Calculated properties

Calculations on the (100) surface of PtNiAl2 (Pmn21) (8.2 Å film) with PBEsol yield an average nearest-neighbor distance of 2.465 Å, a distance between the top and bottom atomic planes of the slab of 6.183 Å and a minimum interatomic distance of 2.421 Å.
Calculations on the Te-I(0001) surface (8.0 Å film) with LDA yield an average nearest-neighbor distance of 2.964 Å, a distance between the top and bottom atomic planes of the slab of 5.576 Å and a minimum interatomic distance of 2.964 Å.